monoclinic Cd$_{3}$HgS$_{2}$Se$_{2}$ (Cm, #8) | GLLB-SC | hole effective mass (harmonic mean over directions): 0.301 m₀